a 2-atom Au cluster on bare AlN(10-10), lowest heaped or upright form / r2SCAN+rVV10 / closest Au···Au contact within the cluster 2.48 Å / d_min to surface N 2.13 Å / cluster net charge from Bader analysis -0.38 e / net spin magnetisation of the cluster by Hirshfeld partitioning 0.0 μ_B / adhesion energy relative to the free cluster frozen in its supported geometry (positive = bound) 2.68 eV
Au_4 on clean MgO(100), most favorable lying-down configuration / r2SCAN+rVV10 (remark: the flat form isn't level) / closest Au···Au contact within the cluster 2.54 Å / d_min to surface O 2.30 Å / cluster net charge from Bader analysis -0.55 e / net spin magnetisation of the cluster by Hirshfeld partitioning 0.0 μ_B / adhesion energy relative to the free cluster frozen in its supported geometry (positive = bound) 2.73 eV
cluster of 5 Au atoms on graphene, energetically best mounded or standing shape / r2SCAN+rVV10 / closest Au···Au contact within the cluster 2.59 Å / d_min to surface C 2.27 Å / cluster net charge from Bader analysis 0.08 e / net spin magnetisation of the cluster by Hirshfeld partitioning 0.6 μ_B / adhesion energy relative to the free cluster frozen in its supported geometry (positive = bound) 1.53 eV
Au_2 cluster on uncovered β-Mo2N(001), energetically best mounded or standing shape / PBEsol / closest Au···Au contact within the cluster 2.52 Å / d_min to surface Mo 2.77 Å / cluster net charge from Bader analysis -0.73 e / net spin magnetisation of the cluster by Hirshfeld partitioning 0.0 μ_B / adhesion energy relative to the free cluster frozen in its supported geometry (positive = bound) 3.55 eV
Au_6 on clean GaAs(110), energetically best mounded or standing shape / r2SCAN+rVV10 / closest Au···Au contact within the cluster 2.61 Å / d_min to surface As 2.40 Å / cluster net charge from Bader analysis -0.77 e / net spin magnetisation of the cluster by Hirshfeld partitioning 0.0 μ_B / adhesion energy relative to the free cluster frozen in its supported geometry (positive = bound) 6.25 eV
Au_6 on unpassivated Si(100) p(2×2) (buckled-dimer reconstruction), most favorable lying-down configuration / r2SCAN+rVV10 / closest Au···Au contact within the cluster 2.71 Å / d_min to surface Si 2.33 Å / cluster net charge from Bader analysis -2.54 e / net spin magnetisation of the cluster by Hirshfeld partitioning 0.0 μ_B / adhesion energy relative to the free cluster frozen in its supported geometry (positive = bound) 12.27 eV
Au2 cluster adsorbed on the bare theta-TaN(0001) surface with Ta termination, most favorable lying-down configuration / PBEsol / closest Au···Au contact within the cluster 2.96 Å / d_min to surface Ta 2.69 Å / cluster net charge from Bader analysis -1.27 e / net spin magnetisation of the cluster by Hirshfeld partitioning 0.0 μ_B / adhesion energy relative to the free cluster frozen in its supported geometry (positive = bound) 7.32 eV
Au_4 on clean TaC(100), most favorable lying-down configuration / r2SCAN+rVV10 / closest Au···Au contact within the cluster 2.61 Å / d_min to surface C 2.37 Å / cluster net charge from Bader analysis -1.28 e / net spin magnetisation of the cluster by Hirshfeld partitioning 0.0 μ_B / adhesion energy relative to the free cluster frozen in its supported geometry (positive = bound) 7.20 eV
cluster of 3 Au atoms on Ru(0001) precovered with 0.25 ML of O at hcp sites in a (2×2) pattern, most favorable lying-down configuration / r2SCAN+rVV10 (remark: the slab's magnetism may be an artefact) / closest Au···Au contact within the cluster 2.71 Å / d_min to surface Ru 2.61 Å / cluster net charge from Bader analysis -0.43 e / net spin magnetisation of the cluster by Hirshfeld partitioning 0.0 μ_B / adhesion energy relative to the free cluster frozen in its supported geometry (positive = bound) 6.44 eV
a 5-atom Au cluster on bare monoclinic HfO2(-111), lowest heaped or upright form / r2SCAN+rVV10 / closest Au···Au contact within the cluster 2.52 Å / d_min to surface O 2.12 Å / cluster net charge from Bader analysis -0.21 e / net spin magnetisation of the cluster by Hirshfeld partitioning 0.9 μ_B / adhesion energy relative to the free cluster frozen in its supported geometry (positive = bound) 4.61 eV
cluster of 4 Au atoms on TiN(111) where the next N layer is replaced in full by NH, energetically best mounded or standing shape / r2SCAN+rVV10 (remark: an idealized termination) / closest Au···Au contact within the cluster 2.53 Å / d_min to surface N 2.09 Å / cluster net charge from Bader analysis -0.26 e / net spin magnetisation of the cluster by Hirshfeld partitioning 0.0 μ_B / adhesion energy relative to the free cluster frozen in its supported geometry (positive = bound) 2.52 eV
Au_2 cluster on monolayer WS2, energetically best mounded or standing shape / r2SCAN+rVV10 / closest Au···Au contact within the cluster 2.48 Å / d_min to surface S 2.26 Å / cluster net charge from Bader analysis -0.12 e / net spin magnetisation of the cluster by Hirshfeld partitioning 0.0 μ_B / adhesion energy relative to the free cluster frozen in its supported geometry (positive = bound) 1.48 eV
Au_6 cluster adsorbed on Ti(0001), most favorable lying-down configuration / PBEsol (remark: the program warned about an electronic state; the slab's magnetism may be an artefact) / closest Au···Au contact within the cluster 2.90 Å / d_min to surface Ti 2.58 Å / net spin magnetisation of the cluster by Hirshfeld partitioning 0.0 μ_B / adhesion energy relative to the free cluster frozen in its supported geometry (positive = bound) 20.43 eV
3-atom Au nucleus on a substrate-free MoS2 monolayer with one S vacancy for every 16 top S sites, most favorable lying-down configuration / r2SCAN+rVV10 (remark: the flat form isn't level) / closest Au···Au contact within the cluster 2.59 Å / d_min to surface S 2.57 Å / cluster net charge from Bader analysis -0.15 e / net spin magnetisation of the cluster by Hirshfeld partitioning 0.1 μ_B / adhesion energy relative to the free cluster frozen in its supported geometry (positive = bound) 4.15 eV
a 2-atom Au cluster on Pt(111), lowest heaped or upright form / r2SCAN+rVV10 (remark: the program warned about an electronic state) / closest Au···Au contact within the cluster 2.49 Å / d_min to surface Pt 2.66 Å / cluster net charge from Bader analysis -0.10 e / net spin magnetisation of the cluster by Hirshfeld partitioning 0.0 μ_B / adhesion energy relative to the free cluster frozen in its supported geometry (positive = bound) 2.84 eV
cluster of 4 Au atoms on a 1L h-BN sheet, most favorable lying-down configuration / r2SCAN+rVV10 (remark: the flat form may be barely stable, or a saddle) / closest Au···Au contact within the cluster 2.60 Å / d_min to surface B 2.97 Å / cluster net charge from Bader analysis -0.01 e / net spin magnetisation of the cluster by Hirshfeld partitioning 0.0 μ_B / adhesion energy relative to the free cluster frozen in its supported geometry (positive = bound) 0.91 eV